Calculated properties

rev-vdW-DF2 run on As2GeTe4 [R-3m], Te-site Lu (3-fold site), 1 in 16 finished: theoretical widest gap near the Fermi level = 0.235 eV, theoretical gap between filled and empty levels = 0.000 eV
TASK run on ScSbO4 [P21/c], neutral O vacancy (next to 2 Sb and 1 Sc), 24-atom cell finished: theoretical widest gap near the Fermi level = 2.289 eV, theoretical gap between filled and empty levels = 2.289 eV
DFT-PBEsol run on wolframite-type scandium tantalate [P2/c], Ta-site Hf, 1 in 4 finished: theoretical widest gap near the Fermi level = 4.000 eV, theoretical gap between filled and empty levels = 0.000 eV
HSE06+D3(BJ) run on W2S3Se [Pc], neutral W interstitial, 48-atom cell (remark: doubtful) finished: theoretical widest gap near the Fermi level = 0.658 eV